Formula & Symmetry & Functional & Calculated band gap [eV] \\
\hline
Ni$_{4}$CuAl$_{5}$ & P4/m & DFT-LDA & 0.00 \\